Within HSE06-D3(BJ)//r2SCAN+rVV10 with a CCSD(T) cluster correction, the etch step (*O)SiF3 + HCl(g) → *OH + SiClF3(g) (HCl breaking the last Si-O back bond; once the site has reacted with 2 HF) on α-cristobalite SiO2(101) with 4.9 × 10¹⁴ NH2 cm⁻² (1.63 nm² slab model) (remark: not checked against measurements; a proton is already shared or passed in the adsorbed state; the surface is metastable, as it has a lower form) is found to have an E_ads of the reactant (negative if bound) of -0.74 eV.